r2SCAN+rVV10 run on amorphous SiO2 with one OH group to six Si (modelled as Si36O75H6), reaction Si-OH + H2O → Si-OH + H2O of one molecule with one Si-OH bond, at one 1.61 Å bond picked as typical, with the attacked Si bonded to 4 O, and the leaving O to 1 H and 1 Si at an angle of 127° to the bond (remark: the glass is a bond-switching model; an exchange, so it measures only a rearrangement of the glass) finished: zero-point correction to the reaction energy (from the free gas and the empty glass, with the by-product removed to the gas) = 0.00 eV
CCSD(T)//PBE0-D3(BJ) run on gas-phase reaction ReCp(CO)2(N2) → ReCp(CO)(N2) + CO (remark: not checked against measurements; a ground state's spin is unsure) finished: bond dissociation enthalpy at 298 K = 270.4 kJ/mol
ωB97M-V//r2SCAN+rVV10 run on atomic H adsorbed on amorphous SiO2 with 2.1 OSiMe3 and 2.1 OH per nm², at an adsorbate coverage of 0.69 per square nanometre (remark: not checked against measurements; one small patch, and a learned potential made the glass; the surface is metastable, as it has a lower form; at best metastable, as a reacted form is lower in r2SCAN+rVV10) finished: adsorption energy (negative if bound) = 0.03 eV, adsorption energy (against half a free H2 molecule) = 2.39 eV
B3LYP-D4/C-PCM run on first saddle point on the reaction path for Ge–S bond rupture by HF in water-solvated GeH2(OH)-SGeH3 (cluster model for GeS2), 3 further explicit waters, etchant at 1 mol/L, associative path; at this point: Ge-F forms and 2 H transfers finished: Ge-S distance (bond to the leaving group) = 2.355 Å, magnitude of the imaginary frequency = 495 cm-1, Ge-F distance (forming bond) = 2.159 Å, angle between the forming bond and the bond to the leaving group = 177 degrees